Calculated properties

a bilayer of BiTeCl (Cl-Bi-Te from the bottom) on BiTeCl (Te-Bi-Cl from the bottom) in AbC BcA stacking (sites lettered from the bottom, anions in capitals) was studied in HSE06 on r2SCAN+rVV10 geometries (remark: not checked against measurements), where its theoretical VBM–CBM gap equals 2.36 eV.
Within optB88-vdW//rev-vdW-DF2, the reaction Ni(EtCp)* → Ni(cyclo[C(CHCH3)CHCHCHCH])* + H* on Ni/Si-terminated NiSi(010) (axes b < a < c) (remark: this method puts whole depositions too far uphill; a bond is so stretched that an adsorbate may be little more than its pieces) is found to have a reaction energy at infinite separation of the adsorbed species of -0.39 eV.
Within r2SCAN, an O atom (bonded to 4 In; 2.68 Å from the defect) at interstitial H (charge +1; as a hydroxyl; nearest metals In at 2.6 Å, In at 2.8 Å, In at 2.9 Å, In at 2.9 Å and In at 3.1 Å) in a-InZnO (In:Zn = 5:1) (remark: such values missed their lab check; a learned potential made the glass) is found to have a NQCC C_Q for ¹⁷O of 3.20 MHz and an asymmetry η_Q of the quadrupole coupling tensor of 0.70.
A vacant oxygen site adjacent to silicon on the lanthanum site in A-La₂O₃ (charge +1, on the O site with 4 La at 2.37 to 2.45 Å) was studied in r2SCAN, where its mean Bader charge per atom for 3 La atoms lying 3.9 Å from the defect center equals 2.10 e, its mean Bader charge per atom for 2 La atoms lying 4.0 Å from the defect center equals 2.11 e, its O Bader charge (one atom, 4.5 Å from the defect center) equals -1.40 e and its mean Bader charge per atom for 2 La atoms lying 5.6 Å from the defect center equals 2.09 e.
Ge on Si's site near the interface of SiO2 on Si0.5Ge0.5(001) strained to Si (1.2 Å into the amorphous SiO2 from interface 1, at a site bonded to 4 O) was studied in r2SCAN (remark: one site in one model; shallow levels aren't counted), where its charge state stable throughout the band gap of Si₀.₅Ge₀.₅ equals 0.00 e.
Within r2SCAN+rVV10, the reaction Si-Si + H2S → Si-SH + H-Si of one molecule with one Si-Si bond in hydrogenated amorphous silicon, with 10% H (modelled as H12Si108) (at one 2.35 Å bond picked for a low transition state, with the attacked Si bonded to 4 Si, and the leaving Si to 4 Si at angles of 99°, 104° and 119° to the bond) (remark: a learned potential made the glass; other bonds change too; some cells of the glass have a lower form) is found to have a zero-point contribution to the energy of reaction (referenced to the isolated molecule and pristine glass) of 0.05 eV.
Within rev-vdW-DF2, WO₂Cl₂ on Si-terminated tetragonal WSi₂(112) with 4.8 CH₃ nm⁻² preadsorbed (1.24 nm² cell) (remark: the surface itself rearranges; the layer rearranges into a higher form than its reference, and a lower one may exist) is found to have a shortest W_ads–W_surf distance of 2.52 Å, a closest W(ads)–Si(surf) contact of 2.75 Å, a closest O(ads)–Si(surf) contact of 1.70 Å, a maximum W-Cl bond length within the adsorbate of 2.35 Å and a maximum W-O bond length within the adsorbate of 1.95 Å.
the aqueous-phase reaction of HF plus HCl with the low-k SiCOH model cluster Si(CH₃)(OH)₂–OSi(OH)₃ that breaks the Si–O bond (3 further explicit waters, etchant at 1 mol/L, its parts already together, associative path) was studied in PBE0-D3(BJ)/SMD//B3LYP-D4 (remark: this method missed its lab check), where its ΔG_RC relative to isolated reactants (T = 25 °C) equals 4.2 kJ mol⁻¹, its Gibbs activation energy ΔG‡ of TS1 measured from the separate reactants (2 H transfers with formation of the Si-F bond, 25 °C) equals 45.8 kJ mol⁻¹, its Gibbs free energy at 25 °C of adduct intermediate Int1 referenced to the infinitely separated reactants equals 37.7 kJ mol⁻¹, its relative free energy of the second transition structure (H transfer) at 25 °C, with the sum of the isolated reactants set to zero equals 47.1 kJ mol⁻¹, its ΔG(separated reactants → adduct Int2) at 25 °C equals 44.1 kJ mol⁻¹ and its Gibbs free energy change from the separated reactants to the product complex at 25 °C equals -6.3 kJ mol⁻¹.
N_O near the a-HfO₂/a-InGa₃Zn₂O₈ interface (2.3 Å into the amorphous InGa3Zn2O8 from interface 1) was studied in HSE06 (remark: one site in one model; a metastable level; the glass itself may hold the carrier; includes a wider rearrangement of the stack; this method missed its lab check), where its (+3/+2) charge transition level above the VBM of amorphous InGa₃Zn₂O₈ equals 2.48 eV and its (+2/+1) charge transition level above the VBM of amorphous InGa₃Zn₂O₈ equals 2.07 eV.
Within PBEsol, the antipolar Pbca phase of Hf₀.₅Zr₀.₅O₂ with Ba and W substituted on 3.12% and 3.12% of the cation sites, respectively (stress-free, one quasi-random Hf15Zr15BaWO64 cell) (remark: not checked against measurements) is found to have a total energy difference with respect to the polar Pca2_1 polymorph of -16.8 meV per formula unit.
Within r2SCAN, silicon on the arsenic site adjacent to nitrogen on the arsenic site in GaAs (charge -1, Cs symmetry, local vibrational mode: the 6th highest of 6, mainly a stretch of Ga-Si) is found to have a change in harmonic wavenumber when the defect's silicon-28 atom is replaced by silicon-30 of -9.8 cm^-1.
Zirconium on the aluminum site adjacent to zinc on the aluminum site in alpha-Al₂O₃ in R3̄c (charge -1, spin 1/2, about C1 symmetry, nucleus: Al with 6 O at 1.81 to 2.00 Å, 3.29 Å from the atom with the most spin) was studied in PBEsol on HSE06 geometries, where its e²qQ/h of ²⁷Al equals -4.02 MHz and its spin density integrated over the atom's Voronoi cell equals 0.007 electrons.